DFT results

Task: estimate the r2SCAN+rVV10 result for an arsenic interstitial (As_{i}) in galena (PbS) (remark: the guest may have taken a host atom's site).
Answer: nearest-neighbor As-S distance (charge state +3) 2.23 Å